Simulation summary

According to optB88-vdW//rev-vdW-DF2, Al(hfac)Cl2 adsorbed on Al/Cu-terminated η2-CuAl(001) (axes b < c < a) (hfac: hexafluoroacetylacetonate) (remark: the same calculation in rev-vdW-DF2 missed its lab check on binding energies) has a harmonic-oscillator adsorption free energy at 10 Pa, 200 °C of -1.94 eV, a harmonic-oscillator adsorption free energy at 10 Pa, 300 °C of -1.63 eV and a harmonic-oscillator adsorption free energy at 10 Pa, 400 °C of -1.33 eV.
At the HSE06 on r²SCAN geometries level, an O atom (bonded to 1 In and 2 Zn at 1.84 to 2.13 Å) in a-InGaZnO (In:Ga:Zn = 1:3:6) (pristine, quenched model 8) (remark: such values missed their lab check; a learned potential made the glass) shows a nuclear quadrupole coupling constant C_Q of ¹⁷O of 5.91 MHz.